[PBE+rVV10L] bcc Fe (space group Im-3m), (001) surface, 21.3 Å film: DOS within ~0.2 eV of E_F = 1.084 states/eV per atom, spin polarization near E_F = 14.93 %, largest atomic spin magnetic moment = 2.954 Bohr magnetons
[GGA-PBEsol] Bi2SnInAu2(11-20) slab (space group #160), thickness t = 9.4 Å: DOS within ~0.2 eV of E_F = 0.515 states/eV per atom
[WC] ZrNb3C4 (space group R-3m), Hf substituting for Nb (site 2 of 2), 1 in 12 (remark: doubtful: it includes the strain energy of another functional's geometry): substitution energy E_sub = -0.92 eV
[GGA-PBE] PtNiSi2 (space group P4mm), (110) surface, 9.2 Å film: surface energy γ = 0.76 J/m2
[rev-vdW-DF2] InBP2(11-20) slab (space group #160), thickness t = 3.7 Å: EA = 4.35 eV
[r²SCAN] Zn2CaSb2(10-11) slab (space group #164), thickness t = 3.5 Å: EA = 3.45 eV
[rev-vdW-DF2] ScGe2SbSe5 (space group P3m1): V/N = 24.1 Å³/atom
[PBE+D3] AsP (space group #5), 2D sheet, thickness 1 layer: EA = 3.80 eV